DFT results

* Mo (110), bare, reaction C6H17N2Si* → CH2* + C5H15N2Si* at a full inhibitor layer of bis(dimethylamino)dimethylsilane (bound by SiMe2(NMe2)2 → SiC6H17N2* + ½ H2; 2.0 per nm²), supercell area of 1.54 nm²: r2SCAN+rVV10 Si–C separation at the saddle point for the bond that breaks 1.98 Å, lower bound on the imaginary frequency of the transition state 121 cm⁻¹, ZPE correction to Ea -0.05 eV
* Cu (111), bare, reaction C4H11O3Si* → C4H9* + H2O3Si* at a full inhibitor layer of butyltrihydroxysilane (bound by Si(nBu)(OH)3 → SiC4H11O3* + ½ H2; 5.4 per nm²), supercell area of 1.48 nm²: r2SCAN+rVV10 (remark: the reference surface relaxed to a lower form) Si–C separation at the saddle point for the bond that breaks 2.62 Å, lower bound on the imaginary frequency of the transition state 212 cm⁻¹, ZPE correction to Ea -0.08 eV
* Ru (0001), bare, reaction C6H17N2Si* → CH2* + C5H15N2Si* at a full inhibitor layer of bis(dimethylamino)dimethylsilane (bound by SiMe2(NMe2)2 → SiC6H17N2* + ½ H2; 1.9 per nm²), supercell area of 1.57 nm²: r2SCAN+rVV10 Si–C separation at the saddle point for the bond that breaks 1.95 Å, lower bound on the imaginary frequency of the transition state 112 cm⁻¹, ZPE correction to Ea -0.07 eV